First-principles data

[HSE06-D3(BJ)//r2SCAN+rVV10] GaN(10-10), with one F on each top Ga and one H on each top N, etch step *GaF + *NH + HF(g) + HF(g) → *GaF-F + *NH-H + HF(g) (HF splitting its H-F bond over GaF and NH, with a second HF as the proton's relay), 0.99 nm² cell (remark: not checked against measurements; a better way to the gas may need less): energy required to desorb the volatile reaction product = 0.43 eV